First-principles data

crystal & space group & case & theory & remark & result \\
\hline
InGaZnO4 in a low-density amorphous state at 5.24 g/cm³ & - & O atom (bonded to 2 In and 1 Ga; 2.75 Å from the defect) at interstitial H (charge +1; as a hydroxyl; nearest metals Ga at 2.5 Å, Ga at 2.6 Å, Zn at 2.6 Å, In at 2.7 Å and Ga at 2.9 Å) & DFT-r2SCAN & such values missed their lab check; a learned potential made the glass & oxygen-17 quadrupolar coupling C_Q 6.23 MHz; asymmetry parameter η of the electric field gradient tensor 0.24 \\
SrAu5 & No. 191 & r²SCAN geometry & r2SCAN with spin–orbit coupling & - & ⟨v_F⟩ 8.97 ×10⁵ m/s \\
Zn-on-Ni substitutional defect at a CsCl-type NiAl Σ5 (310)[001] symmetric tilt CSL boundary & - & 3.86 at/nm² of solute & r2SCAN + Landauer transport & this method missed its lab check on pure metals' clean boundaries; the solute changed the boundary's structure; may not be converged & ΔRA relative to the clean boundary 0.18 fΩ m²; RA product 0.755 fΩ m²; electron reflection coefficient R (mean) 43.1 %; Landauer conductance per unit area 0.5702 ×10¹⁵ S/m² \\
reaction Pt(MeCp)(CH3)3(g) + 1/2 Si2H6(g) → PtSi(s) + cyclo[C(CH2)CHCHCHCH](g) + 3/2 C2H4(g) + 7/2 H2(g) & - & - & ωB97M(2) with measured sublimation enthalpies and rev-vdW-DF2's formation energy of the solid & the same calculation in ωB97M-V missed its lab check & enthalpy of reaction at 298 K -0.17 eV \\
Si(CH3)3(OCH2)···Si(OH)(OSiH3)3 product complex formed from Si(CH3)3(OCH3) and Si(O)(OSiH3)3 in the gas phase & - & doublet; second reactant: a molecular model of a non-bridging oxygen, which is an Si-O radical; surface modeled: silica & ωB97X-D3(BJ) & - & entropy difference ΔS vs. free reactants (298 K, 1 bar) -209.7 J/(mol K); total Hirshfeld charge of the reactant 1 fragment 0.27 e; N_α − N_β on the first reactant fragment 0.96 \\
gas-phase reaction [GaMe2Et]2 → 2 GaMe2Et & - & - & ωB97M(2)//PBE0-D3(BJ) & - & 298 K dissociation enthalpy 26.2 kJ mol⁻¹ \\
HfCl(OH) → HfCl + OH (gas phase) & - & - & ωB97M-V//ωB97X-D3(BJ) & not checked against measurements; the spin-orbit correction may lower a closed shell slightly too much & bond dissociation energy at 0 K 5.76 eV \\
the gas-phase reaction SiMe3(NHtBu) → SiMe3 + NHtBu & - & - & a collision-limit estimate on ωB97M-V//PBE0-D3(BJ) & not checked against measurements & log10 of the upper-bound first-order rate constant (s⁻¹) in the high-pressure limit at 200 °C -27.9; log10 of the upper-bound first-order rate constant (s⁻¹) in the high-pressure limit at 300 °C -19.5; log10 of the upper-bound first-order rate constant (s⁻¹) in the high-pressure limit at 400 °C -13.7 \\